DFT results

- amorphous As26In12Te62: r2SCAN+rVV10 (remark: a learned potential made the glass) harmonic phonon specific heat at 100 K 0.178 J/g·K, harmonic phonon specific heat at 150 K 0.200 J/g·K, harmonic phonon specific heat at 200 K 0.209 J/g·K, harmonic phonon specific heat at 250 K 0.213 J/g·K, harmonic phonon specific heat at 300 K 0.216 J/g·K, harmonic phonon specific heat at 400 K 0.218 J/g·K
- amorphous Ti47Zr27Al26: r2SCAN meta-GGA (remark: a learned potential made the glass; some cells are partly ordered) harmonic phonon specific heat at 500 K 0.447 J/g·K, harmonic phonon specific heat at 600 K 0.451 J/g·K
- non-crystalline Si₀.₆₇La₀.₃₃O₀.₆₅N₀.₇₉: r2SCAN+rVV10 (remark: a learned potential made the glass) harmonic phonon specific heat at 500 K 0.581 J/g·K, harmonic phonon specific heat at 600 K 0.613 J/g·K
- non-crystalline Si₀.₃₃C₀.₁₁N₀.₂₈H₀.₂₈ (ρ = 2.725 g/cm³): r2SCAN+rVV10 (remark: a learned potential made the glass) harmonic phonon specific heat at 500 K 1.14 J/g·K, harmonic phonon specific heat at 600 K 1.25 J/g·K